{"compound": "H/Si(001)-(2×1)", "system": "reaction SiHCl(g) + H* → SiH2Cl* (insertion in a surface bond) at a surface Si atom, 2.36 nm² cell", "method": "transition-state theory on ωB97M-V//r²SCAN+rVV10 with a CCSD(T) cluster correction", "remark": "not checked against measurements", "log10 of the reaction rate per free site in s⁻¹ from the gas at 1 Torr and 400 °C": 4.4, "log10 of the reaction rate per free site in s⁻¹ from the gas at 1 Torr and 600 °C": 3.8, "log10 of the reaction rate per free site in s⁻¹ from the gas at 1 Torr and 800 °C": 3.5, "log10 of the reaction rate per free site in s⁻¹ from the gas at 1 Torr and 1000 °C": 3.3, "log10 of the rate constant in s⁻¹ from the adsorbed state at 400 °C": 11.0, "log10 of the rate constant in s⁻¹ from the adsorbed state at 600 °C": 11.4}
{"compound": "amorphous SiO2 with 4.1 OH per nm²", "system": "etch step (*O)2Si(OH)2 + HF(g) → (*O)SiF(OH)2 + *OH (HF breaking the Si-O back bond; once the site has reacted with 1 H2O), at the Si that starts bonded to O at 1.61, O at 1.63, O at 1.63 and O at 1.63 Å, whose 1.63 Å bond breaks, 1.45 nm² cell", "method": "transition-state theory on r²SCAN+rVV10", "remark": "this method missed its lab check on barriers; one patch of a glass that a learned potential made; one site of one small amorphous model; the surface is metastable, as it has a lower form", "log10 of the reaction rate per free site in s⁻¹ from the gas phase at 1 Torr and 250 °C": -4.2, "log10 of the reaction rate per free site in s⁻¹ from the gas phase at 1 Torr and 600 °C": -1.7, "log10 of the rate constant in s⁻¹ for reaction from the adsorbed state at 25 °C": -9.0, "log10 of the rate constant in s⁻¹ for reaction from the adsorbed state at 250 °C": -0.1, "log10 of the rate constant in s⁻¹ for reaction from the adsorbed state at 600 °C": 4.6}
{"compound": "4H-SiC(0001) slab whose top-layer Si atoms are each capped with a single H", "system": "etch step (*C)3SiH + HF(g) → (*C)2SiHF + *CH (HF breaking the Si-C back bond), 0.98 nm² cell", "method": "transition-state theory on HSE06-D3(BJ)//r²SCAN+rVV10 with a ωB97M-V cluster correction", "remark": "r2SCAN+rVV10 missed its lab check on barriers; on the hexagonally stacked one of this polytype's two terraces", "log10 of the reaction rate per free site in s⁻¹ from the gas phase at 1 Torr and 25 °C": -35.6, "log10 of the reaction rate per free site in s⁻¹ from the gas phase at 1 Torr and 250 °C": -19.1, "log10 of the reaction rate per free site in s⁻¹ from the gas phase at 1 Torr and 600 °C": -10.3, "log10 of the rate constant in s⁻¹ for reaction from the adsorbed state at 25 °C": -29.6}
{"compound": "clean Ge(001)-(2×1) under −1.5% biaxial strain", "system": "reaction AsH3(g) → AsH2* + H* (dissociative adsorption) at the two atoms of one dimer (bare Ge and bare Ge), 2.48 nm² cell", "method": "transition-state theory on RPBE//r²SCAN+rVV10", "remark": "r2SCAN+rVV10 missed its lab check on barriers", "log10 of the reaction rate per free site in s⁻¹ from the gas at 1 Torr and 300 °C": -2.9, "log10 of the reaction rate per free site in s⁻¹ from the gas at 1 Torr and 400 °C": -2.1, "log10 of the reaction rate per free site in s⁻¹ from the gas at 1 Torr and 500 °C": -1.5}
{"compound": "otherwise hydrogen-terminated Si(001) 2x1 surface", "system": "reaction SiCl4(g) → SiCl3* + Cl* (dissociative adsorption; SiCl3 goes to the Ge atom and Cl to the Si atom) at the two atoms of one dimer (bare Si and bare Ge), 2.36 nm² cell", "method": "transition-state theory on HSE06-D3(BJ)//r²SCAN+rVV10", "remark": "r2SCAN+rVV10 missed its lab check on barriers", "log10 of the reaction rate per free site in s⁻¹ from the gas at 1 Torr and 400 °C": 2.4, "log10 of the reaction rate per free site in s⁻¹ from the gas at 1 Torr and 600 °C": 2.3, "log10 of the reaction rate per free site in s⁻¹ from the gas at 1 Torr and 800 °C": 2.2, "log10 of the reaction rate per free site in s⁻¹ from the gas at 1 Torr and 1000 °C": 2.2, "log10 of the rate constant in s⁻¹ from the adsorbed state at 400 °C": 9.3, "log10 of the rate constant in s⁻¹ from the adsorbed state at 600 °C": 9.9}